Formula	Space group	System	Theory	Remark	Result
Rb4B4Se9S3	P1	-	PBEsol	-	hole mass (harmonic mean over directions) 1.068 m_e; energy of mixing from RbBSe3 and RbBS3 in the P21/c structure 0.528 meV/atom
Al4As2PSb	Pm	-	LDA	-	hole mass (harmonic mean over directions) 0.359 m_e; energy of mixing from Al4As3Sb and Al4P3Sb in the Pmm2 structure 3.846 meV/atom
Sc5Al3N8	Cmm2	-	PBEsol	-	hole mass (harmonic mean over directions) 0.407 m_e
Ca2CdC3N6	C2/m	-	rev-vdW-DF2	-	hole mass (harmonic mean over directions) 1.114 m_e; energy of mixing from CaCN2 and CdCN2 in the R-3m structure 1.693 meV/atom
Na3LiBrCl3	R3m	-	PBEsol	doubtful	hole mass (harmonic mean over directions) 2.707 m_e
ScGeBiTe4	R3m	-	LDA	-	hole mass (harmonic mean over directions) 0.192 m_e; shear modulus (Hill average) 27.09 GPa; Young's modulus (Hill average) 67.35 GPa; elastic constant C11 84.92 GPa; elastic constant C12 23.06 GPa
AlInS3	R3c	-	WC	-	hole mass (harmonic mean over directions) 0.656 m_e; shear modulus (Hill average) 39.40 GPa; Young's modulus (Hill average) 102.7 GPa; highest zone-centre vibration of the computed cell 375.2 cm⁻¹; energy of mixing from Al2S3 and In2S3 in the R-3c structure 20.45 meV/atom; Poisson's ratio (Hill average) 0.304
Y2LaScSi4O14	C2	-	RPBE	doubtful	hole mass (harmonic mean over directions) 2.660 m_e
Hf4TiSnSiGeO16	Pmmm	-	r²SCAN	-	hole mass (harmonic mean over directions) 1.867 m_e
Tl3AsSe2S	Cm	-	RPBE	-	hole mass (harmonic mean over directions) 0.317 m_e
Cd3HgMgSe5	Cm	-	PBE	-	hole mass (harmonic mean over directions) 0.169 m_e
Al3As2PO12	C2	-	PBEsol	doubtful	hole mass (harmonic mean over directions) 8.120 m_e
CsAlSO	Imma	-	PBE	-	hole mass (harmonic mean over directions) 0.888 m_e; shear modulus (Hill average) 26.45 GPa; Young's modulus (Hill average) 68.03 GPa; highest zone-centre vibration of the computed cell 954.2 cm⁻¹; Poisson's ratio (Hill average) 0.286; longitudinal speed of sound in a polycrystal 5.015 km/s
Sn2Si9Ge	Fmm2	-	vdW-DF2	-	hole mass (harmonic mean over directions) 0.266 m_e
ZrWO5	Cc	-	LDA	doubtful	hole mass (harmonic mean over directions) 2.398 m_e
LiAgTa2O6	R32	-	r²SCAN	-	hole mass (harmonic mean over directions) 1.959 m_e
Y3LuAl2O9	P31m	-	RPBE	-	hole mass (harmonic mean over directions) 1.562 m_e
HfZrN2Cl2	C2/m	sheet, 1 layer	PBE+D3(BJ)	-	hole mass (harmonic mean over directions) 5.715 m_e
HfZrS4	C2/m	2D form, 1 layer	LDA	-	hole mass (harmonic mean over directions) 0.221 m_e
InGa3Al2P2As4	P1	-	PBEsol	-	hole mass (harmonic mean over directions) 0.162 m_e; energy of mixing from In2AlPAs2 and Ga2AlPAs2 in the Cm structure 5.957 meV/atom
ZrAsPS6	Pm	-	PBE	doubtful	hole mass (harmonic mean over directions) 0.974 m_e
Pb2Ge6S3Se5	-	sheet	PBE	-	hole mass (harmonic mean over directions) 0.305 m_e
CdMg3Se2Te2	Cmm2	-	r²SCAN	doubtful	hole mass (harmonic mean over directions) 0.436 m_e
Hf4Sn2SiGeO16	P-4m2	-	PBEsol	-	hole mass (harmonic mean over directions) 1.511 m_e; highest zone-centre vibration of the computed cell 955.1 cm⁻¹
Bi2TeSe2	C2/m	2D form, 1 layer	PBE+D3(BJ)	-	hole mass (harmonic mean over directions) 0.387 m_e
Al4HfZrO10	Amm2	-	r²SCAN	-	hole mass (harmonic mean over directions) 1.140 m_e
ZrAsBr	P3m1	2D form, 1 layer	PBE+D3(BJ)	doubtful	hole mass (harmonic mean over directions) 0.735 m_e
Ag4WO4	I4/mmm	-	r²SCAN	doubtful	hole mass (harmonic mean over directions) 0.360 m_e
HfZrO4	I41/a	-	r²SCAN	doubtful	hole mass (harmonic mean over directions) 1.655 m_e
HfZrSnGeO8	Pmmm	-	r²SCAN	-	hole mass (harmonic mean over directions) 1.896 m_e
Ge4STe3	Pm	-	PBEsol	-	hole mass (harmonic mean over directions) 0.167 m_e
WSeTe	Pnnm	-	rev-vdW-DF2	doubtful	hole mass (harmonic mean over directions) 1.135 m_e